Calculated properties

Crystal  Space group  Functional  Shear modulus [GPa]  Elastic modulus [GPa]
Rb4PbSnGe2  I-4  r2SCAN+rVV10  9  23
Mg2Zn16P6Se9  F222  r2SCAN+rVV10  33  85
CdCON2H4Cl2  P-1  r2SCAN+rVV10  8  22
BaMn2Bi2  I4/mmm  r2SCAN+rVV10  19  50
NiGe2O6  Pnma  DFT-r2SCAN  102  266
Mg5Hg3  P63/mcm  DFT-r2SCAN  27  67
Sc2S3  Fddd  r2SCAN+rVV10  43  106
Th10Pt8Sn5  P4/mbm  DFT-r2SCAN  34  92